Simulation summary

Q: What does rev-vdW-DF2 give for cyclo[C(CH(CH3)2)CHCHC(CH2)CHCH] adsorbed on Ru(0001)?
A: The smallest bond length between C of the adsorbate and Ru of the surface is 2.14 Å and the longest intra-adsorbate C-C bond length is 1.54 Å.